{"compound": "cubic spinel cadmium dichromium tetraoxide", "method": "vdW-DF", "largest local spin magnetic moment μ_spin [μ_B]": 2.856}